Compound & Symmetry & Functional & Lowest ω_opt(Γ) (< 0 if imaginary) [cm⁻¹] \\
\hline
Ti2MnPt2CuMg2 & P-4m2 & MACE-MPA-0 (machine-learned potential) & 50.50 \\
YScSb & I4/mmm & PET-OMat-S (machine-learned potential) & 81.08 \\
Sc3ZnC & Cmcm & PBEsol & 90.72 \\
Cs2NaP & P63/mmc & PBEsol & 23.65 \\
Pt6In8Si & R-3 & PET-MAD-S 1.6 (machine-learned potential) & 54.03 \\
ordered In0.75Al0.25Sb0.5As0.5 & P3m1 & PET-MAD-S 1.6 (machine-learned potential) & 32.72 \\
MgTaRuAu & F-43m & PBEsol & 96.85 \\
WGe4C5 & R3m & PET-OMAD-S (machine-learned potential) & 61.92 \\
BaAgAl3 & I4mm & r2SCAN & 93.77 \\
HfTa2Fe3 & P4/mmm & PBEsol & 72.33 \\
MgFePd6 & I4mm & PET-OMat-S (machine-learned potential) & 94.78 \\
TaNb2C & Cmmm & PET-OMat-S (machine-learned potential) & 85.72 \\